{"compound": "Sc2CoRhGe2 (scandium cobalt rhodium germanide)", "space_group": "#11", "method": "r2SCAN", "shear modulus [GPa]": 69, "Young's modulus [GPa]": 177}
{"compound": "intermetallic Y2Ni4Al3", "space_group": "#64", "method": "r2SCAN", "volume [Å³/atom]": 15.7}
{"compound": "Th3MnSi5 (thorium manganese silicide)", "space_group": "#74", "method": "r2SCAN", "density [g/cm³]": 7.98, "energy above competing phases [meV/atom]": 15, "cohesive energy [eV/atom]": 5.59, "states at Fermi level [per eV per atom]": 0.51}
{"compound": "VRu2Ir2", "space_group": "C2/c", "method": "r2SCAN", "theoretical band gap [eV]": 0.00}